First-principles data

[PBEsol] Co3Si (P6_3/mmc, No. 194), lithium substituting for cobalt, 1 in 18: substitution energy E_sub = 0.4 eV
[PBEsol] ilmenite-type ZnGeO3 (R-3), Re substituting for Zn, 1 in 8: substitution energy E_sub = 4.9 eV
[r2SCAN] FeCo2Ga (Fm-3m, No. 225), gold substituting for cobalt, 1 in 16: substitution energy E_sub = 0.7 eV
[MACE-MPA-0 (machine-learned potential)] CrTiHfN3 (Cm, No. 8), iron substituting for titanium (site 1 of 2), 1 in 6: substitution energy E_sub = 3.7 eV
[PBEsol] Cu5Sn (F-43m, No. 216), cadmium substituting for tin, 1 in 4: substitution energy E_sub = 0.3 eV
[PBEsol] Fe2CoGe (F-43m, No. 216), scandium substituting for cobalt, 1 in 8: substitution energy E_sub = 0.5 eV
[r2SCAN] Hf3Zr9O4 (R32, No. 155), fluorine substituting for oxygen (next to 3 Hf and 3 Zr), 1 in 8: substitution energy E_sub = 2.0 eV
[PBEsol] V5Si3 (P6_3/mcm, No. 193), niobium substituting for vanadium (15-fold site), 1 in 20: substitution energy E_sub = -0.5 eV
[PET-OMat-S (machine-learned potential)] MoSeTe (Imm2), Bi substituting for Se (site 2 of 2), 1 in 8 (remark: doubtful: it includes the strain energy of another functional's geometry): substitution energy E_sub = 1.7 eV
[PBEsol] Sr4YSe5 (I4/m, No. 87), sulfur substituting for selenium (next to 4 Sr and 2 Y), 1 in 15: substitution energy E_sub = -0.2 eV
[r2SCAN+rVV10] Ti3Ni4Ge2Si2 (C2/m, No. 12), zinc substituting for nickel, 1 in 12 (remark: doubtful: it includes the strain energy of another functional's geometry): substitution energy E_sub = 1.5 eV
[HSE06] LiHFeAsO5 (P-1, No. 2), nitrogen substituting for oxygen (site 4 of 5), 1 in 20 (remark: not the ground state; doubtful: it includes the strain energy of another functional's geometry): substitution energy E_sub = 5.1 eV
[r2SCAN+SOC] PtSi3P2 (P1), Ga substituting for Si (site 3 of 6), 1 in 24 (remark: doubtful: it includes the strain energy of another functional's geometry): substitution energy E_sub = 0.6 eV
[optPBE-vdW] CaAgZn4 (F-43m, No. 216), scandium substituting for calcium, 1 in 4 (remark: doubtful: it includes the strain energy of another functional's geometry): substitution energy E_sub = 0.1 eV
[HSE06] Mg5Ag6Al (C2/m, No. 12), gallium substituting for magnesium (site 3 of 3), 1 in 10 (remark: doubtful: it includes the strain energy of another functional's geometry): substitution energy E_sub = 0.4 eV
[r2SCAN] PtTe2, Ti substituting for Pt in a sheet, 1 in 12: substitution energy E_sub = -0.7 eV
[r2SCAN] AgZnPS4 (I-4, No. 82), germanium substituting for phosphorus, 1 in 5: substitution energy E_sub = 0.7 eV
[r2SCAN] TiV2NbO8 (Cmm2, No. 35), rhenium substituting for niobium, 1 in 4 (remark: doubtful): substitution energy E_sub = 4.2 eV
[PBEsol] Ba2Bi2O2Se3 (C2/m, No. 12), magnesium substituting for bismuth, 1 in 6: substitution energy E_sub = -0.6 eV
[r2SCAN] alpha-cristobalite GeO2 (P41212), Pd substituting for Ge, 1 in 8: substitution energy E_sub = 6.9 eV
[PET-MAD-S 1.6 (machine-learned potential)] Pd6Ge2As (P31m, No. 157), silicon substituting for germanium, 1 in 12: substitution energy E_sub = -0.4 eV
[r2SCAN+rVV10] CaRuO4 (I4_1/amd, No. 141), iridium substituting for ruthenium, 1 in 8: substitution energy E_sub = 2.1 eV
[vdW-DF-cx] Sn2SSe (R3m), Ga substituting for Sn (next to 3 S), 1 in 14 (remark: doubtful: it includes the strain energy of another functional's geometry): substitution energy E_sub = 0.3 eV
[PET-OMat-S (machine-learned potential)] Mg2Cd3Se2Te3 (Cm, No. 8), bismuth substituting for tellurium (site 2 of 3), 1 in 9: substitution energy E_sub = 1.9 eV